Computed values

r²SCAN + spin-orbit coupling gives free holes in Ga4SnO8 in C2/m a thermopower S with 1e+18 carriers/cm³ at 600 K of 778 μV K⁻¹, a thermopower S with 1e+19 carriers/cm³ at 600 K of 580 μV K⁻¹, a thermopower S with 1e+20 carriers/cm³ at 600 K of 381 μV K⁻¹ and a thermopower S with 1e+21 carriers/cm³ at 600 K of 182 μV K⁻¹.
r²SCAN + spin-orbit coupling gives free holes in Y3AlO6 in R-3 a thermopower S with 1e+18 carriers/cm³ at 600 K of 772 μV K⁻¹, a thermopower S with 1e+19 carriers/cm³ at 600 K of 574 μV K⁻¹, a thermopower S with 1e+20 carriers/cm³ at 600 K of 376 μV K⁻¹ and a thermopower S with 1e+21 carriers/cm³ at 600 K of 182 μV K⁻¹.
r²SCAN + spin-orbit coupling gives n-type conduction in α-CuAlCl4 a thermopower S with 1e+18 carriers/cm³ at 600 K of -472 μV K⁻¹, a thermopower S with 1e+19 carriers/cm³ at 600 K of -277 μV K⁻¹ and a thermopower S with 1e+20 carriers/cm³ at 600 K of -109 μV K⁻¹.
r²SCAN + spin-orbit coupling predicts that free holes in BaAgVS4 in P2_1/m (remark: The undoped crystal's own electrons and holes change the coefficient by 10 μV/K or more up to 10¹⁸ per cm³ at 900 K, and the second set's often at heavier doping and lower temperature too. Those values hang on the gap, and on giving electrons and holes the same relaxation time. r2SCAN usually makes a gap too narrow. HSE06 gives these bands a gap of 1.83 eV) has a thermopower S with 1e+18 carriers/cm³ at 600 K of 704 μV K⁻¹, a thermopower S with 1e+19 carriers/cm³ at 600 K of 506 μV K⁻¹, a thermopower S with 1e+20 carriers/cm³ at 600 K of 311 μV K⁻¹ and a thermopower S with 1e+21 carriers/cm³ at 600 K of 135 μV K⁻¹.
r²SCAN + spin-orbit coupling gives electrons in Ca2(CO3)F2 in Pbcn a thermopower S with 1e+18 carriers/cm³ at 600 K of -788 μV K⁻¹, a thermopower S with 1e+19 carriers/cm³ at 600 K of -590 μV K⁻¹, a thermopower S with 1e+20 carriers/cm³ at 600 K of -391 μV K⁻¹ and a thermopower S with 1e+21 carriers/cm³ at 600 K of -193 μV K⁻¹.
HSE06 + spin-orbit coupling gives holes in Ba2Zr3O8 in C2/m a thermopower S with 1e+18 carriers/cm³ at 600 K of 817 μV K⁻¹, a thermopower S with 1e+19 carriers/cm³ at 600 K of 618 μV K⁻¹, a thermopower S with 1e+20 carriers/cm³ at 600 K of 420 μV K⁻¹ and a thermopower S with 1e+21 carriers/cm³ at 600 K of 223 μV K⁻¹.
HSE06 + spin-orbit coupling gives holes in akimotoite (MgSiO3) in R-3 a thermopower S with 1e+18 carriers/cm³ at 600 K of 866 μV K⁻¹, a thermopower S with 1e+19 carriers/cm³ at 600 K of 668 μV K⁻¹, a thermopower S with 1e+20 carriers/cm³ at 600 K of 470 μV K⁻¹ and a thermopower S with 1e+21 carriers/cm³ at 600 K of 274 μV K⁻¹.
HSE06 + spin-orbit coupling predicts that free holes in LaTaON2 in Fmmm has a thermopower S with 1e+18 carriers/cm³ at 600 K of 711 μV K⁻¹, a thermopower S with 1e+19 carriers/cm³ at 600 K of 512 μV K⁻¹, a thermopower S with 1e+20 carriers/cm³ at 600 K of 315 μV K⁻¹ and a thermopower S with 1e+21 carriers/cm³ at 600 K of 132 μV K⁻¹.
r²SCAN + spin-orbit coupling gives holes in CuPN2 in I-42d a thermopower S with 1e+18 carriers/cm³ at 600 K of 868 μV K⁻¹, a thermopower S with 1e+19 carriers/cm³ at 600 K of 670 μV K⁻¹, a thermopower S with 1e+20 carriers/cm³ at 600 K of 472 μV K⁻¹ and a thermopower S with 1e+21 carriers/cm³ at 600 K of 275 μV K⁻¹.
HSE06 + spin-orbit coupling predicts that n-type conduction in Ba5SrO6 in C2/m has a thermopower S with 1e+18 carriers/cm³ at 600 K of -604 μV K⁻¹, a thermopower S with 1e+19 carriers/cm³ at 600 K of -406 μV K⁻¹, a thermopower S with 1e+20 carriers/cm³ at 600 K of -215 μV K⁻¹ and a thermopower S with 1e+21 carriers/cm³ at 600 K of -63 μV K⁻¹.
r²SCAN + spin-orbit coupling predicts that n-type conduction in MgZn3S4 in P-43m has a thermopower S with 1e+18 carriers/cm³ at 600 K of -389 μV K⁻¹, a thermopower S with 1e+19 carriers/cm³ at 600 K of -200 μV K⁻¹ and a thermopower S with 1e+20 carriers/cm³ at 600 K of -65 μV K⁻¹.
r²SCAN + spin-orbit coupling predicts that free holes in Zn2Sn2Sb3As in C2 (remark: The undoped crystal's own electrons and holes change the coefficient by 10 μV/K or more up to 10¹⁸ per cm³ at 300 K, up to 10¹⁹ at 600 K and up to 10²⁰ at 900 K, and the second set's often at heavier doping and lower temperature too. Those values, of which some even have their sign reversed, hang on the gap, and on giving electrons and holes the same relaxation time. r2SCAN usually makes a gap too narrow. HSE06 gives these bands a gap of 0.35 eV) has a thermopower S with 1e+18 carriers/cm³ at 600 K of -62 μV K⁻¹, a thermopower S with 1e+19 carriers/cm³ at 600 K of 143 μV K⁻¹ and a thermopower S with 1e+20 carriers/cm³ at 600 K of 132 μV K⁻¹.